DFT results

Q: What does GGA-PBE give for manganese ruthenium palladium nitride (Mn6RuPdN2) in P4/mmm (+0.75% (001) biaxial strain) (remark: doubtful)?
A: The mean atomic volume is 11.8 A^3/atom.

Q: What does SevenNet-l3i5 (machine-learned potential) give for YSc2N3 in Immm?
A: The mean atomic volume is 12.7 A^3/atom.